Computed values

According to PBE0-D3(BJ)//ωB97X-D3(BJ), the gas-phase dissociative ionization e⁻ + SiHMe2Cl → SiMe2Cl⁺ + H + 2 e⁻ (remark: not checked against measurements) has a thermochemical threshold energy at 0 K of 10.51 eV. According to PBE0-D3(BJ)//ωB97X-D3(BJ), the gas-phase DEA channel SiF2(NH2)2 + e⁻ → SiF2(NH2)⁻ + NH2 (remark: not checked against measurements) has a thermochemical threshold energy at 0 K of 3.26 eV. According to r²SCAN-D4//ωB97X-D3(BJ), the gas-phase ion-pair formation e⁻ + Mo(NtBu)2Br → Mo(NtBu)Br⁻ + NtBu⁺ (rearranged) + e⁻ (remark: not checked against measurements) has a thermochemical threshold energy at 0 K of 9.40 eV. At the r²SCAN-D4//ωB97X-D3(BJ) level, the gas-phase DEA channel SeO2(OH) + e⁻ → SeO2⁻ + OH (remark: not checked against measurements) shows a thermochemical threshold energy at 0 K of -0.73 eV. At the ωB97M-V//ωB97X-D3(BJ) level, the gas-phase dissociative electron attachment e⁻ + GeH2(NH2)2 → GeH(NH2)2⁻ + H (remark: not checked against measurements) shows a thermochemical threshold energy at 0 K of 1.97 eV. At the r²SCAN-D4//ωB97X-D3(BJ) level, the gas-phase negative-ion formation process InH + e⁻ → H + In⁻ (remark: not checked against measurements; an atom's spin-orbit lowering may be too small) shows a thermochemical threshold energy at 0 K of 1.97 eV. According to CCSD(T)//ωB97X-D3(BJ), the gas-phase DI channel e⁻ + BCl2(NH2) → 2e⁻ + BCl(NH2)⁺ + Cl (remark: not checked against measurements) has a thermochemical threshold energy at 0 K of 12.01 eV. At the B2GP-PLYP-D3(BJ)//ωB97X-D3(BJ) level, the gas-phase ion-pair dissociation e⁻ + SbO(OH) → Sb(OH)⁺ + O⁻ + e⁻ (remark: not checked against measurements) shows a thermochemical threshold energy at 0 K of 11.39 eV. At the ωB97M-V//ωB97X-D3(BJ) level, dissociative electron attachment to gas-phase Nb(NH2)2 forming NH2⁻ and Nb(NH2) (remark: not checked against measurements) shows a thermochemical threshold energy at 0 K of 3.34 eV. At the CCSD(T)//ωB97X-D3(BJ) level, the dissociative (e,2e) reaction of gas-phase ZnCl yielding Zn⁺ and atomic Cl (remark: not checked against measurements) shows a thermochemical threshold energy at 0 K of 11.49 eV. At the PBE0-D3(BJ)//ωB97X-D3(BJ) level, the gas-phase dissociative ionization e⁻ + ZrEtCl → ZrEt + Cl⁺ + 2 e⁻ (remark: not checked against measurements; a ground state's spin is unsure) shows a thermochemical threshold energy at 0 K of 18.40 eV. According to r²SCAN-D4//ωB97X-D3(BJ), the gas-phase dissociative electron attachment e⁻ + GeMe(OMe)2 → Ge(OMe)2⁻ + CH3 (remark: not checked against measurements) has a thermochemical threshold energy at 0 K of 0.61 eV. According to r²SCAN-D4//ωB97X-D3(BJ), the gas-phase dissociative electron attachment e⁻ + SiFBr2I → SiBr2I + F⁻ (remark: not checked against measurements) has a thermochemical threshold energy at 0 K of 2.85 eV. At the CCSD(T)//ωB97X-D3(BJ) level, the gas-phase DI channel e⁻ + BFCl → 2e⁻ + BCl⁺ + F (remark: not checked against measurements) shows a thermochemical threshold energy at 0 K of 15.24 eV. According to r²SCAN-D4//ωB97X-D3(BJ), the gas-phase dissociative electron attachment e⁻ + Te(tBu)F → Te(tBu)⁻ + F (remark: not checked against measurements) has a thermochemical threshold energy at 0 K of 1.86 eV. At the CCSD(T)//ωB97X-D3(BJ) level, the gas-phase dissociative ionization e⁻ + C4H2 → CHCC⁺ + CH + 2 e⁻ (parent molecule: butadiyne) shows a thermochemical threshold energy at 0 K of 17.77 eV. According to ωB97M-V//ωB97X-D3(BJ), the gas-phase dissociative electron attachment e⁻ + Ti(OEt)2 → Ti(OEt) + OEt⁻ (remark: not checked against measurements; a ground state's spin is unsure) has a thermochemical threshold energy at 0 K of 3.30 eV. According to r²SCAN-D4//ωB97X-D3(BJ), the gas-phase DI channel e⁻ + SnF3Br → 2e⁻ + SnF3⁺ + Br (remark: not checked against measurements) has a thermochemical threshold energy at 0 K of 13.22 eV. According to r²SCAN-D4//ωB97X-D3(BJ), the gas-phase dissociative ionization e⁻ + La(iPrCp) → La + iPrCp⁺ (rearranged) + 2 e⁻ (remark: not checked against measurements; a ground state's spin is unsure; an atom's spin-orbit lowering may be too small) has a thermochemical threshold energy at 0 K of 10.95 eV. According to B2GP-PLYP-D3(BJ)//ωB97X-D3(BJ), the gas-phase ion-pair formation e⁻ + PH(SiH3) → PH⁻ + SiH3⁺ + e⁻ (remark: not checked against measurements) has a thermochemical threshold energy at 0 K of 9.89 eV. At the PBE0-D3(BJ)//ωB97X-D3(BJ) level, the gas-phase dissociative ionization e⁻ + GeH3(vinyl) → GeH3⁺ + C2H3 + 2 e⁻ (remark: not checked against measurements) shows a thermochemical threshold energy at 0 K of 11.55 eV. At the r²SCAN-D4//ωB97X-D3(BJ) level, the dissociative attachment process e + ZrO(OH) → O⁻ + Zr(OH) in the gas phase (remark: not checked against measurements) shows a thermochemical threshold energy at 0 K of 6.45 eV. According to CCSD(T)//ωB97X-D3(BJ), the gas-phase ion-pair dissociation e⁻ + WO2Br2 → WOBr2⁺ + O⁻ + e⁻ (remark: not checked against measurements; some of this molecule's thresholds have a large triples correction) has a thermochemical threshold energy at 0 K of 14.15 eV. According to r²SCAN-D4//ωB97X-D3(BJ), the dissociative attachment process e + HfF2(NH2) → F⁻ + HfF(NH2) in the gas phase (remark: not checked against measurements; the spin-orbit correction may lower a closed shell slightly too much) has a thermochemical threshold energy at 0 K of 3.74 eV. According to B2GP-PLYP-D3(BJ)//ωB97X-D3(BJ), the gas-phase ion-pair formation e⁻ + V(NMe2)4 → V(NMe2)3⁺ + NMe2⁻ + e⁻ (remark: not checked against measurements; spin-contaminated) has a thermochemical threshold energy at 0 K of 8.67 eV. At the ωB97M-V//ωB97X-D3(BJ) level, the gas-phase dissociative ionization e⁻ + MoCp2Cl → MoCp2 + Cl⁺ + 2 e⁻ (remark: not checked against measurements) shows a thermochemical threshold energy at 0 K of 16.48 eV. According to B2GP-PLYP-D3(BJ)//ωB97X-D3(BJ), WHCl4⁻ formation by electron attachment to gas-phase WHCl5 with loss of a neutral chlorine atom (remark: not checked against measurements) has a thermochemical threshold energy at 0 K of -0.67 eV. At the B2GP-PLYP-D3(BJ)//ωB97X-D3(BJ) level, the gas-phase DEA channel NiO(OH) + e⁻ → NiO⁻ + OH (remark: not checked against measurements; a ground state's spin is unsure) shows a thermochemical threshold energy at 0 K of 1.81 eV. According to r²SCAN-D4//ωB97X-D3(BJ), the gas-phase DI channel e⁻ + YCl3(C2H4) → 2e⁻ + YCl2(C2H4)⁺ + Cl (remark: not checked against measurements) has a thermochemical threshold energy at 0 K of 11.36 eV. At the B2GP-PLYP-D3(BJ)//ωB97X-D3(BJ) level, the gas-phase dissociative electron attachment e⁻ + Ti(MeCp)Cl3 → TiCl3⁻ + MeCp (remark: not checked against measurements) shows a thermochemical threshold energy at 0 K of 1.57 eV. According to CCSD(T)//ωB97X-D3(BJ), the gas-phase dissociative ionization e⁻ + CF3CH2 → CH2=CF2 + F⁺ + 2 e⁻ (parent molecule: 2,2,2-trifluoroethyl radical) (remark: not checked against measurements) has a thermochemical threshold energy at 0 K of 19.94 eV. At the CCSD(T)//ωB97X-D3(BJ) level, the gas-phase ion-pair formation e⁻ + SnCl(OEt) → SnCl⁻ + OEt⁺ (rearranged) + e⁻ (remark: not checked against measurements) shows a thermochemical threshold energy at 0 K of 8.50 eV.